Calculated properties

Formula  Symmetry  Case  Functional  Volume [Å³/atom]
Nb₂VTaO₁₀  P1  biaxial ε∥ = -1.5%, (010) plane  MACE-MPA-0 (machine-learned potential)  14
Mo₂WN₃  P3̄m1  +2% axial strain in the [0001] direction  DFT (PBEsol)  10
SiSn  R3m  -  DFT-LDA  26
Mo₃Zr₃Si₂  R32  -  PET-OMAD-S (machine-learned potential)  17